Calculations on a (11$\bar{2}$0)-oriented trigonal ZrTa$_2$SiC$_4$ surface in P3m1 (5.0-Å-thick slab) with PBEsol yield a density of states N(E) averaged over approximately E$_F$ ± 0.2 eV of 0.222 states/eV per atom.
With r2SCAN+SOC, we obtain for a (100)-oriented tetragonal AuAg$_2$In surface in I4/mmm (6.1-Å-thick slab) a density of states N(E) averaged over approximately E$_F$ ± 0.2 eV of 0.327 states/eV per atom.
With MS-B86bl, we obtain for a (110)-oriented tetragonal Ca$_3$Mg$_4$Sc surface in P4/mmm (13.4-Å-thick slab) a density of states N(E) averaged over approximately E$_F$ ± 0.2 eV of 0.897 states/eV per atom.
With PBEsol, we obtain for MgY4Zn2Al in R-3m a density of states N(E) averaged over approximately E$_F$ ± 0.2 eV of 1.012 states/eV per atom, a Hill-averaged shear modulus G$_H$ of 31.18 GPa, a Young's modulus E in the Hill approximation of 79.57 GPa, an elastic stiffness constant C$_{11}$ of 114.4 GPa, an elastic stiffness constant C$_{12}$ of 38.87 GPa and an elastic stiffness constant C$_{13}$ of 24.88 GPa.
With LDA, we obtain for a (001)-oriented tetragonal Hf$_2$NbC$_3$ surface in I4/mmm (6.8-Å-thick slab) a density of states N(E) averaged over approximately E$_F$ ± 0.2 eV of 0.290 states/eV per atom.
Calculations on Zr5RhZn4 in P4/mmm with HISS yield a density of states N(E) averaged over approximately E$_F$ ± 0.2 eV of 0.361 states/eV per atom.
With LDA, we obtain for a (0001)-oriented trigonal WCuAl surface in P3$_1$12 (6.4-Å-thick slab) a density of states N(E) averaged over approximately E$_F$ ± 0.2 eV of 0.692 states/eV per atom.
Calculations on a (100)-oriented tetragonal AgCu$_7$ surface in I4/mmm (9.1-Å-thick slab) with PBEsol yield a density of states N(E) averaged over approximately E$_F$ ± 0.2 eV of 0.292 states/eV per atom.
Calculations on a (10$\bar{1}$0)-oriented hexagonal La$_3$IrPd$_2$Sn$_3$ surface in P$\bar{6}$2m (13.1-Å-thick slab) with HSE06 yield a density of states N(E) averaged over approximately E$_F$ ± 0.2 eV of 0.314 states/eV per atom.
Calculations on a (110)-oriented tetragonal Ca$_3$Ag$_2$Zn surface in P4/mmm (7.7-Å-thick slab) with HSE06 yield a density of states N(E) averaged over approximately E$_F$ ± 0.2 eV of 0.604 states/eV per atom.
Calculations on tetragonal LaUAs$_2$ in P4/mmm with HSE06 yield a density of states N(E) averaged over approximately E$_F$ ± 0.2 eV of 0.364 states/eV per atom, a spin polarisation of the electronic states near the Fermi level of 68.42 % and a maximum local spin moment of 2.518 μB.
Calculations on a (001)-oriented tetragonal Au$_3$InSb$_2$ surface in I4/mmm (8.6-Å-thick slab) with r2SCAN yield a density of states N(E) averaged over approximately E$_F$ ± 0.2 eV of 0.370 states/eV per atom.
With r2SCAN, we obtain for the (001) surface of HfPd4Au4 in I4/mmm (7.8 Å film) a density of states N(E) averaged over approximately E$_F$ ± 0.2 eV of 0.393 states/eV per atom.
Calculations on a (110)-oriented cubic RuCuAl$_2$ surface in Fm$\bar{3}$m (6.3-Å-thick slab) with vdW-DF-C09 yield a density of states N(E) averaged over approximately E$_F$ ± 0.2 eV of 0.442 states/eV per atom.
Calculations on a (101)-oriented tetragonal Sc$_3$Ru$_2$Al surface in P4/mmm (12.3-Å-thick slab) with HLE17 yield a density of states N(E) averaged over approximately E$_F$ ± 0.2 eV of 0.666 states/eV per atom.
With r2SCAN+rVV10, we obtain for a (110)-oriented tetragonal Hf$_3$Mn$_2$Pd surface in P4/mmm (6.7-Å-thick slab) a density of states N(E) averaged over approximately E$_F$ ± 0.2 eV of 0.855 states/eV per atom, a spin polarisation of the electronic states near the Fermi level of -47.52 % and a maximum local spin moment of 3.234 μB.
With SCAN+rVV10, we obtain for the (110) surface of TiMo3 in Fm-3m (4.4 Å film) (remark: doubtful) a density of states N(E) averaged over approximately E$_F$ ± 0.2 eV of 1.035 states/eV per atom.
Calculations on a thin (0001)-oriented layer of Cr$_3$N$_2$ (thickness ~7 Å, P replacing the outermost N atoms) with HSE06 yield a density of states N(E) averaged over approximately E$_F$ ± 0.2 eV of 0.846 states/eV per atom.
With PBEsol, we obtain for a (111)-oriented cubic Sc$_6$Sn$_2$N surface in Fm$\bar{3}$m (10.3-Å-thick slab) a density of states N(E) averaged over approximately E$_F$ ± 0.2 eV of 1.224 states/eV per atom.
With HISS, we obtain for a (11$\bar{2}$0)-oriented trigonal NbWSi$_2$C$_4$ surface in P3m1 (4.7-Å-thick slab) a density of states N(E) averaged over approximately E$_F$ ± 0.2 eV of 0.132 states/eV per atom.
Calculations on a (100)-oriented tetragonal Ti$_3$Bi surface in I4/mcm (10.7-Å-thick slab) with HSE06 yield a density of states N(E) averaged over approximately E$_F$ ± 0.2 eV of 0.861 states/eV per atom.
Calculations on the (100) surface of La2Pd4P3 in I-4m2 (8.3 Å film) with mBEEF yield a density of states N(E) averaged over approximately E$_F$ ± 0.2 eV of 0.506 states/eV per atom.
With r2SCAN+SOC, we obtain for tetragonal Mg$_2$Pt in I4/mcm (remark: doubtful) a density of states N(E) averaged over approximately E$_F$ ± 0.2 eV of 0.194 states/eV per atom.
With AM05, we obtain for a (10$\bar{1}$0)-oriented hexagonal Sr$_2$Au$_3$Ga$_6$ surface in P$\bar{6}$2m (20.3-Å-thick slab) a density of states N(E) averaged over approximately E$_F$ ± 0.2 eV of 0.391 states/eV per atom.